We ran r2SCAN+rVV10 on Cu₅Rb₃Se₅ (Imm2) and found that its shear modulus is 13 GPa and its elastic modulus (E) is 34 GPa. We ran r2SCAN+rVV10 on PH₂F₆B (P1) and found that its shear modulus is 6 GPa and its elastic modulus (E) is 16 GPa.